Simulation summary

We ran HSE06 on a lanthanum substitutional on silicon (LaSi) in GeSi<sub>3</sub> in P-4m2 (ordered alloy, Wyckoff position 2g with 2 Si and 2 Ge neighbors at an average distance of 2.38 Å) and found that its shortest La–Ge bond length, q = +1 is 2.81 Å, its off-center distance of the La dopant, charge state +1 is 1.06 Å, its shortest La–Si bond length, q = 0 is 2.91 Å, its off-center distance of the La dopant, charge state 0 is 1.00 Å, its shortest La–Si bond length, q = -1 is 2.82 Å and its off-center distance of the La dopant, charge state -1 is 1.09 Å.